compound & case & method & remark & result \\
\hline
InGaZnO4 (amorphous) & O atom (bonded to 1 In, 1 Ga and 1 Zn; 2.80 Å from the defect) at interstitial H (charge -1; as H on metal; nearest metals Zn at 1.6 Å, Zn at 1.7 Å, Ga at 2.5 Å, Ga at 2.8 Å and In at 3.5 Å) & LAK on r2SCAN geometries & such values missed their lab check; a learned potential made the glass; usually not the lowest form at this charge; includes a lasting rearrangement of the glass & ¹⁷O quadrupole coupling C_Q (eQV_zz/h) 4.43 MHz \\
gas-phase abstraction from Al(C2H5)3 by OH to form Al(CH3CH)(C2H5)2 and H2O & - & transition-state theory with Eckart tunneling on PBE0-D3(BJ)//ωB97X-D3(BJ) & in ωB97M-V at 300 °C it's limited by collisions, so only an upper bound; overstated, as the saddle lies below the reactants; the pair may be trapped as a complex & log10(k_∞/cm³ molecule⁻¹ s⁻¹) at 100 °C -9.2; log10(k_∞/cm³ molecule⁻¹ s⁻¹) at 200 °C -9.2; log10(k_∞/cm³ molecule⁻¹ s⁻¹) at 300 °C -9.1; log10(k_∞/cm³ molecule⁻¹ s⁻¹) at 400 °C -9.1 \\
monoclinic P21/c Hf0.25Zr0.75O2 & no applied stress, one SQS realization with cell contents Zr24Hf8O64 & DFT-HSE06 & - & smallest pseudocubic lattice constant 5.144 Å; median of the three pseudocubic lattice parameters 5.191 Å; longest cell edge in the pseudocubic setting 5.318 Å \\
B2H6 adsorbed on hydroxylated α-Al2O3(0001), with 15.3 bridging OH per nm² & coverage 0.73 per nm², intact & HSE06-D3//r2SCAN+rVV10 & not checked against measurements & adsorption energy, defined as E(adsorbate/surface) − E(surface) − E(free adsorbate) -0.44 eV \\